{"formula": "stannite-type copper magnesium tin sulfide", "xc": "DFT (r2SCAN)", "theoretical E_g [eV]": 0.59, "expt.": "band gap 1.6 eV"}
{"formula": "orthorhombic yttrium orthochromite", "xc": "r2SCAN+U", "enthalpy of formation [eV atom⁻¹]": -3.23}
{"formula": "trigonal AlCoFe4", "sg": "P3m1", "case": "(10-14) facet", "xc": "DFT (r2SCAN)", "E_surf [J m⁻²]": 2.61}
{"formula": "orthorhombic MgCsH3", "xc": "DFT (r2SCAN)", "average volume per atom [Å^3/atom]": 17.3}